[DFT (PBEsol)] In3Al2As2Sb3 (space group Imm2), -3% strain along [001], no Poisson relaxation (remark: doubtful: the gap is so narrow that the bands may be crossed or inverted): calculated lowest direct bandgap = 0.062 eV
[HSE06 hybrid DFT] rock-salt BaS (space group Fm-3m), -2% uniaxial strain along [001]: calculated lowest direct bandgap = 3.199 eV [measured: unstrained BaS (NaCl structure, Fm-3m): smallest direct gap 3.94 eV (2 K, at X)]
[r2SCAN meta-GGA] Na2GeO3 (space group Cmc21), at 10 GPa: calculated lowest direct bandgap = 4.290 eV
[HSE06@PBE] Y2TaNbO8 (space group P-4m2), -0.5% biaxial strain in the (100) plane: calculated lowest direct bandgap = 4.320 eV